| compound | space group | system | method | remark | ν at 50% cumulative κL [THz] | phonon mean free path at 50% cumulative thermal conductivity [nm] |
|---|---|---|---|---|---|---|
| monoclinic HfO2 | P21/c | N on O's site, threefold O site, charge +4, 1 unpaired electron, N relaxed off the site, like an interstitial beside a vacancy, no free-carrier scattering, 1e20 defects/cm³, 300 K, relaxation-time approximation | HSE06 (partly with r2SCAN force constants) + T-matrix and Boltzmann transport | the same calculation in r2SCAN missed its lab check on dopants that give free carriers; the defect's scattering is probably a little low; leaves out scattering by the defect's spin or reorientation; the host's anharmonic force constants fit less well than usual | 2.0 | 38 |